sublimation Cu3(C5ClF6N2)3(s) → Cu3(C5ClF6N2)3(g) (C5ClF6N2 has SMILES FC(F)(F)c1n[n-]c(C(F)(F)F)c1Cl), ordered representation of a disordered molecular crystal, in space group P-1, primitive cell containing 2 formula units by r2SCAN-D4//rev-vdW-DF2 (remark: the same calculation in rev-vdW-DF2 missed its lab check on differences between like compounds) -> magnitude of the static lattice energy (vibrations neglected) 177.6 kJ mol⁻¹, heat of sublimation at 298 K (approximated as static energy − 2RT) 172.6 kJ mol⁻¹, D4 vdW part of the vibrationless sublimation energy 111.9 kJ mol⁻¹
hexagonal MoSe2 (2H, P63/mmc) with 6.25% As occupancy of the Se site (2.0×10²¹ As atoms/cm³), layered bulk, periodic dopants (q = 0), undoped r2SCAN+rVV10 cell, w/o SOC by HSE06 on r2SCAN+rVV10 geometries (remark: this method missed its lab check) -> calculated doping-induced band gap change between the host-like band edges -0.316 eV
wurtzite-structure AlN with 4.17% of its cation sites occupied by Yb, σ = 0, single SQS configuration, Al46Yb2N48 by r2SCAN+rVV10 -> ρ 3.687 g/cm3, effective frequency of polar phonons polarized perpendicular to c 663 1/cm, effective polar phonon frequency (∥ c) 602 1/cm
cubic BN [F-43m, no. 216], iron atom occupying a boron lattice site, +1 charge state, excluding phonon scattering by free carriers by PBEsol (partly with r2SCAN force constants) + T-matrix and Boltzmann transport (remark: the same calculation in r2SCAN missed its lab check on dopants that give free carriers; the defect's scattering is probably a little low; from a small supercell, whose images affect the defect strongly) -> lattice thermal conductivity at 300 K for a defect concentration of 1 × 10¹⁷ cm⁻³ 864 W m-1 K-1, κ_ph (T = 300 K, n_def = 1 × 10¹⁸ cm⁻³) 834 W m-1 K-1, phonon contribution to the thermal conductivity at 300 K with 1 × 10¹⁹ defects per cm³ 693 W m-1 K-1, 300 K lattice thermal conductivity at a defect density of 1E20 cm-3 382 W m-1 K-1, phonon thermal conductivity at 300 K and a defect density of 1 × 10²¹ cm⁻³ 126 W m-1 K-1
the reaction H2O* + O* → 2 OH* on Si-terminated C54-TiSi2(111) by optB88-vdW//rev-vdW-DF2 (remark: not checked against measurements) -> ΔE_rxn (species adsorbed separately) -0.21 eV
HF-treated amorphous Al2O3 (bare before treatment, 0.9 HF/nm² adsorbed), periodic surface cell, 1.11 nm² in area by r2SCAN+rVV10 (remark: a rebuilt layer, which a real surface needn't reach; one patch of a glass that a learned potential made) -> vacuum level shift relative to the unmodified surface, referenced to the electrostatic potential deep in the slab 0.23 eV
amorphous oxide of Ga and Zn in the atomic ratio 1:5, Zn atom (neighbours O at 1.85, 1.93 and 1.96 Å; nearest metal Ga at 2.73 Å; 2.16 Å from the defect) at an O vacancy (charge +1; the missing O was bonded to 4 Zn; nearest metals Zn at 1.8 Å, Zn at 2.0 Å, Zn at 2.2 Å, Zn at 2.7 Å and Zn at 3.6 Å) by HSE06 on r2SCAN geometries (remark: not checked against measurements; a learned potential made the glass; the isotropic part lacks core polarization; this form is never the stable one in HSE06) -> a_iso(⁶⁷Zn) 16.3 MHz, smallest-magnitude principal value of the ⁶⁷Zn hyperfine tensor 13.1 MHz, intermediate-magnitude principal value of the ⁶⁷Zn hyperfine tensor 14.9 MHz, principal ⁶⁷Zn hyperfine coupling constant of largest magnitude 21.1 MHz
bare Ru(0001), reaction [C4H9S]* + HfCp2Cl2 → Cl* + [C4H9S]Hf(C5H5)2Cl (HfCp2Cl2 = dichlorobis(cyclopentadienyl)hafnium) at a full inhibitor layer of butanethiol (bound by BuSH → C4H9S* + ½ H2; 5.7 per nm²), less one molecule per cell,, 1.57 nm² cell by optB88-vdW//r2SCAN+rVV10 (remark: not checked against measurements) -> energy of the separated products relative to the separated reactants 1.17 eV
magnesium–lutetium neutral-atom pair in isolation, lowest potential curve found, separated-atom asymptote set to zero by scalar-relativistic ωB97M-V (remark: not checked against measurements) -> two-body interaction energy at 2 Å separation 4.206 eV, two-body interaction energy at 2.2 Å separation 2.570 eV, two-body interaction energy at 2.4 Å separation 1.306 eV, two-body interaction energy at 2.6 Å separation 0.523 eV, two-body interaction energy at 2.8 Å separation 0.100 eV, two-body interaction energy at 3 Å separation -0.105 eV
polar orthorhombic (Pca21) ZrO2 with Tb on 6.25% of the cation sites and compensating vacancies on 1.56% of the O sites, stress-free, one quasi-random Zr30Tb2O63 cell, single domain, axis 1 the long one and 3 along the polarization as counted from fluorite by GGA-PBEsol (remark: not checked against measurements) -> piezoelectric modulus e33 -1.15 C/m², piezoelectric modulus e31 -0.76 C/m², piezoelectric modulus e32 -1.53 C/m², piezoelectric modulus e15 -0.05 C/m², piezoelectric modulus e24 0.86 C/m²
the aqueous reaction Si(CH3)3(NHSiH3) + H2O → Si(OH)(CH3)3 + SiH3(NH2), undissociated molecules at 1 mol/L in pure water, no explicit solvent by ωB97M-V/C-PCM//B3LYP-D4 (remark: checked against only a few measurements) -> reaction free energy at 25 °C -43.5 kJ mol⁻¹
β-Si3N4(0001) with surface densities of 6.0 nm⁻² for NH2 and 6.0 nm⁻² for NH, band of the umbrella of CH3 bonded to C (2 modes per cell) at the reacting site after the step N-H* + Hf(MeCp)2Me(OMe) → N-Hf(MeCp)2(OMe)* + CH4, computational cell 1.5 nm² in area by rev-vdW-DF2 (remark: not checked against measurements; the product may have lower forms) -> IR intensity per cell with the field normal to the surface 1.4 km/mol